Q: What does RPBE ΔSCF on r2SCAN+rVV10 geometries give for a surface Pt atom (bonded to 9 Pt, and to O of the adsorbate; level with the adsorbate-free surface's top heavy atom; one of 2 alike) beside the adsorbed product of the step OMe* → H2C=O* + H* (earlier: OMe is adsorbed alone) on bare Pt(111) (coverage 0.94 per nm²) (remark: the program warned about the relaxation's electronic state; the product may have lower forms)?
A: The core-level Pt 4f7/2 binding energy (from the Fermi level, calibrated to one measured line) is 71.04 eV and the core-level Pt 4f7/2 binding-energy shift (relative to the substrate's own line) is -0.02 eV.